Calculated properties

At the r²SCAN+rVV10 level, interstitial F at the coincidence interface of B20 CoSi(001) with two sheets of graphene (preferred site, 1 solute/0.77 nm², 4:15 surface cells, twisted by 15°, graphene strained by 0.8% and -3% in plane) (remark: an idealized interface, with no sites tried inside the graphene; r2SCAN probably overstates its magnetism; may not be fully relaxed; the host has moments that may be an artifact; the interface was relaxed in a higher electronic state) shows a shortest F-Si distance from the solute of 1.66 Å, a shortest F-Co distance from the solute of 2.10 Å, a Bader charge of the F solute of -0.90 e, a Hirshfeld magnetic moment of the F solute of 0.03 μB and a Voronoi volume of the F solute of 14.8 Å³.